DFT results

## interstitial O near the interface of SiO2 on Si0.5Ge0.5(001) strained to Si, 0.4 Å into the Si0.5Ge0.5 from interface 1, bonded to 1 Ge + 1 Si at charge 0
TASK results
remark: one site in one model; shallow levels aren't counted; includes a wider rearrangement of the stack
thermodynamically stable charge state for all Fermi levels in the Si0.5Ge0.5 gap: 0.00 e